DFT results

Compound & Symmetry & System & Theory & Remark & Result \\
\hline
ZrSiO4 & I41/amd & interstitial Co & DD-RSH-CAM & - & distance from the Co atom to its nearest neighbour, O (charge +4) 1.90 Å; distance from the Co atom to its nearest neighbour, O (charge +3) 1.91 Å; distance from the Co atom to its nearest neighbour, O (charge +2) 1.94 Å; distance from the Co atom to its nearest neighbour, O (charge +1) 1.97 Å; distance from the Co atom to its nearest neighbour, O (charge -2) 2.03 Å \\
ordered PbZr0.5Ti0.5O3 & R3m & interstitial cobalt & r2SCAN & this charge state isn't settled & distance from the Co atom to its nearest neighbour, O (charge -1) 1.91 Å \\
PbZrO3 & Pbam & Co on Pb's site, on the 4g site with 4 O neighbours at a mean 2.50 Å & r2SCAN & - & distance from the Co atom to its nearest neighbour, O (charge 0) 1.86 Å; displacement of the Co atom from the lattice site (charge 0) 1.38 Å; distance from the Co atom to its nearest neighbour, O (charge -1) 1.92 Å; displacement of the Co atom from the lattice site (charge -1) 1.37 Å; distance from the Co atom to its nearest neighbour, O (charge -2) 1.95 Å; displacement of the Co atom from the lattice site (charge -2) 1.49 Å \\
hexagonal lanthanum oxide & - & interstitial cobalt & HSE06 & - & distance from the Co atom to its nearest neighbour, O (charge -1) 1.82 Å; distance from the Co atom to its nearest neighbour, O (charge -3) 2.01 Å \\